DFT results

The (110) surface of NbW₃Mo₂ [Imma] (6.1-Å-thick slab) was studied in rev-vdW-DF2, where its density of states within about 0.2 eV of the Fermi level equals 1.098 states/eV per atom.
Within r²SCAN, Fe_{Co} in CoNiSi₄ [Pmmn] (1-in-4 replacement) is found to have a substitution energy of 0.74 eV.